{"compound": "hydrogenated amorphous silicon carbonitride (SiCN:H) with 39% H (modelled as Si36N22C28H54)", "system": "one H2O molecule, at one cell's lowest site, centred 2.09 Å from the nearest atom of the undisturbed glass, closest contact H to N 1.90 Å, at rest", "method": "r2SCAN+rVV10", "remark": "the glass is a bond-switching model; for the intact gas, which may also react with the glass", "harmonic wavenumber of the guest with the glass held still (highest mode) [cm-1]": 3780, "harmonic wavenumber of the guest with the glass held still (2nd highest mode) [cm-1]": 3360, "harmonic wavenumber of the guest with the glass held still (3rd highest mode) [cm-1]": 1630, "harmonic wavenumber of the guest with the glass held still (4th highest mode) [cm-1]": 750, "harmonic wavenumber of the guest with the glass held still (5th highest mode) [cm-1]": 500, "harmonic wavenumber of the guest with the glass held still (6th highest mode) [cm-1]": 420}
{"compound": "Si28B24N54C8H10 model of amorphous SiBCN with 8 at.% hydrogen", "system": "one N2 molecule, at rest in the deepest energy well of a single cell, centered 3 Å from the closest atom of the undisturbed matrix, with a closest contact of 2.62 Å between N and H", "method": "r2SCAN+rVV10", "remark": "the glass is a bond-switching model; for the intact gas, which may also react with the glass", "harmonic wavenumber of the guest with the glass held still (highest mode) [cm-1]": 2500, "harmonic wavenumber of the guest with the glass held still (2nd highest mode) [cm-1]": 140, "harmonic wavenumber of the guest with the glass held still (3rd highest mode) [cm-1]": 130, "harmonic wavenumber of the guest with the glass held still (4th highest mode) [cm-1]": 110, "harmonic wavenumber of the guest with the glass held still (5th highest mode) [cm-1]": 90, "harmonic wavenumber of the guest with the glass held still (6th highest mode) [cm-1]": 60}
{"compound": "hydrogenated a-Si containing 10 atomic percent hydrogen (represented by H12Si108)", "system": "one CH4 molecule, at rest in the deepest energy well of a single cell, centered 2.86 Å from the closest atom of the undisturbed matrix, with a closest contact of 2.41 Å between H and Si", "method": "r2SCAN+rVV10", "remark": "a learned potential made the glass", "harmonic wavenumber of the guest with the glass held still (7th highest mode) [cm-1]": 1300, "harmonic wavenumber of the guest with the glass held still (8th highest mode) [cm-1]": 1280, "harmonic wavenumber of the guest with the glass held still (9th highest mode) [cm-1]": 1280, "harmonic wavenumber of the guest with the glass held still (10th highest mode) [cm-1]": 410, "harmonic wavenumber of the guest with the glass held still (11th highest mode) [cm-1]": 340, "harmonic wavenumber of the guest with the glass held still (12th highest mode) [cm-1]": 290}
{"compound": "hydrogenated a-C containing 36 atom % H (C96H54 supercell)", "system": "one CO molecule, single-cell bottleneck, center-to-nearest-atom distance 1.75 Å in the pristine glass, closest approach 1.78 Å between O and H, evaluated at the transition state", "method": "r2SCAN+rVV10", "remark": "the glass is a bond-switching model; for the intact gas, which may also react with the glass", "harmonic wavenumber of the guest with the glass held still (highest mode) [cm-1]": 1980, "harmonic wavenumber of the guest with the glass held still (2nd highest mode) [cm-1]": 480, "harmonic wavenumber of the guest with the glass held still (3rd highest mode) [cm-1]": 390, "harmonic wavenumber of the guest with the glass held still (4th highest mode) [cm-1]": 330, "harmonic wavenumber of the guest with the glass held still (5th highest mode) [cm-1]": 220}